Q: What does r²SCAN+rVV10 give for Ba6PdS5 (space group C2/m, #12)?
A: The ⟨V_Bader⟩(Ba) is 27.9 Å3, the ⟨V_Bader⟩(Pd) is 39.6 Å3 and the ⟨V_Bader⟩(S) is 37.3 Å3.

Task: estimate the DFT (r2SCAN) result for MgSe2O5 (space group Pbcn).
Answer: ⟨V_Bader⟩(Mg) 4.8 Å3, ⟨V_Bader⟩(Se) 13.8 Å3 and ⟨V_Bader⟩(O) 14.9 Å3

Q: What does r²SCAN+rVV10 give for C15H15NO5 (space group P-1, #2)?
A: The ⟨V_Bader⟩(C) is 9.5 Å3, the ⟨V_Bader⟩(H) is 4.7 Å3, the ⟨V_Bader⟩(O) is 16.3 Å3 and the ⟨V_Bader⟩(N) is 13.1 Å3.

Task: estimate the DFT (r2SCAN) result for RhPt2 (space group Cmcm).
Answer: ⟨V_Bader⟩(Rh) 13.4 Å3 and ⟨V_Bader⟩(Pt) 15.6 Å3

Task: estimate the DFT (r2SCAN) result for Mg3Cu4 (space group I4/mmm, #139).
Answer: ⟨V_Bader⟩(Mg) 8.5 Å3 and ⟨V_Bader⟩(Cu) 20.0 Å3

Q: What does DFT (r2SCAN) give for Cs3K2TcO6 (space group C2/m, #12)?
A: The ⟨V_Bader⟩(Cs) is 31.2 Å3, the ⟨V_Bader⟩(K) is 19.2 Å3, the ⟨V_Bader⟩(Tc) is 8.7 Å3 and the ⟨V_Bader⟩(O) is 15.2 Å3.

Task: estimate the r²SCAN+rVV10 result for BaAgCmSe3 (space group Cmcm, #63).
Answer: ⟨V_Bader⟩(Ag) 20.2 Å3, ⟨V_Bader⟩(Ba) 27.0 Å3, average Bader volume of Cm 20.2 Å3 and ⟨V_Bader⟩(Se) 32.2 Å3

Task: estimate the DFT (r2SCAN) result for AgIn2Sn (space group P-3m1, #164).
Answer: ⟨V_Bader⟩(Ag) 22.2 Å3, ⟨V_Bader⟩(In) 25.9 Å3 and ⟨V_Bader⟩(Sn) 29.1 Å3

Q: What does DFT (r2SCAN) give for La2ZrZn (space group P4mm, #99)?
A: The ⟨V_Bader⟩(La) is 30.3 Å3, the ⟨V_Bader⟩(Zr) is 23.8 Å3 and the ⟨V_Bader⟩(Zn) is 24.3 Å3.

Task: estimate the r²SCAN+U result for Na4Ni(P2O7)F2 (space group Imma, #74).
Answer: ⟨V_Bader⟩(Na) 9.0 Å3, ⟨V_Bader⟩(Ni) 8.6 Å3, ⟨V_Bader⟩(P) 2.9 Å3, ⟨V_Bader⟩(O) 17.3 Å3 and ⟨V_Bader⟩(F) 15.9 Å3

Task: estimate the r²SCAN+U result for rhombohedral BiFeO3 (space group R3c).
Answer: ⟨V_Bader⟩(Bi) 17.8 Å3, ⟨V_Bader⟩(Fe) 7.7 Å3 and ⟨V_Bader⟩(O) 12.4 Å3

Task: estimate the r²SCAN+rVV10 result for UHBr2 (space group P63/mmc, #194).
Answer: ⟨V_Bader⟩(U) 20.4 Å3, ⟨V_Bader⟩(H) 7.4 Å3 and ⟨V_Bader⟩(Br) 34.0 Å3

Q: What does DFT (r2SCAN) give for SrZnOsO5 (space group P-1, #2)?
A: The ⟨V_Bader⟩(Sr) is 16.5 Å3, the ⟨V_Bader⟩(Zn) is 10.8 Å3, the ⟨V_Bader⟩(Os) is 10.0 Å3 and the ⟨V_Bader⟩(O) is 13.5 Å3.

Q: What does DFT (r2SCAN) give for Ti4AlC2 (space group Cmcm, #63)?
A: The ⟨V_Bader⟩(Ti) is 10.6 Å3, the ⟨V_Bader⟩(Al) is 22.4 Å3 and the ⟨V_Bader⟩(C) is 13.9 Å3.

Q: What does DFT (r2SCAN) give for Ca3Co2Ga7 (space group Cmmm, #65)?
A: The ⟨V_Bader⟩(Ca) is 14.3 Å3, the ⟨V_Bader⟩(Co) is 15.2 Å3 and the ⟨V_Bader⟩(Ga) is 22.3 Å3.

Q: What does DFT (r2SCAN) give for Ca3Mg2Zn9 (space group Immm, #71)?
A: The ⟨V_Bader⟩(Ca) is 14.4 Å3, the ⟨V_Bader⟩(Mg) is 7.4 Å3 and the ⟨V_Bader⟩(Zn) is 23.4 Å3.

Task: estimate the r²SCAN+U result for Na3CoIn3O8 (space group R-3m).
Answer: ⟨V_Bader⟩(Na) 8.1 Å3, ⟨V_Bader⟩(Co) 7.1 Å3, ⟨V_Bader⟩(In) 12.1 Å3 and ⟨V_Bader⟩(O) 14.8 Å3

Q: What does DFT (r2SCAN) give for Ni3As2Se2 (space group C2/m, #12)?
A: The ⟨V_Bader⟩(Ni) is 11.0 Å3, the ⟨V_Bader⟩(As) is 18.4 Å3 and the ⟨V_Bader⟩(Se) is 20.7 Å3.

Q: What does r²SCAN+U give for NaLiCrCl6 (space group P312, #149)?
A: The ⟨V_Bader⟩(Na) is 9.2 Å3, the ⟨V_Bader⟩(Li) is 3.5 Å3, the ⟨V_Bader⟩(Cr) is 8.8 Å3 and the ⟨V_Bader⟩(Cl) is 29.6 Å3.

Q: What does r²SCAN+rVV10 give for NiScInTe3 (space group Cmcm, #63)?
A: The ⟨V_Bader⟩(Ni) is 15.0 Å3, the ⟨V_Bader⟩(Sc) is 11.5 Å3, the ⟨V_Bader⟩(In) is 24.1 Å3 and the ⟨V_Bader⟩(Te) is 34.7 Å3.

Q: What does DFT (r2SCAN) give for IrGa3 (space group Cmcm, #63)?
A: The ⟨V_Bader⟩(Ir) is 21.2 Å3 and the ⟨V_Bader⟩(Ga) is 14.3 Å3.

Task: estimate the r²SCAN+U result for MnNb3(PO4)6 (space group P1).
Answer: ⟨V_Bader⟩(Mn) 7.5 Å3, ⟨V_Bader⟩(Nb) 8.8 Å3, ⟨V_Bader⟩(P) 2.8 Å3 and ⟨V_Bader⟩(O) 16.3 Å3

Q: What does DFT (r2SCAN) give for BaIn2Ga4 (space group Immm)?
A: The ⟨V_Bader⟩(Ba) is 26.5 Å3, the ⟨V_Bader⟩(In) is 26.8 Å3 and the ⟨V_Bader⟩(Ga) is 22.6 Å3.

Task: estimate the DFT (r2SCAN) result for Hf2Ir2BiSb (space group Pm).
Answer: ⟨V_Bader⟩(Hf) 14.6 Å3, ⟨V_Bader⟩(Ir) 25.3 Å3, ⟨V_Bader⟩(Bi) 25.1 Å3 and ⟨V_Bader⟩(Sb) 23.5 Å3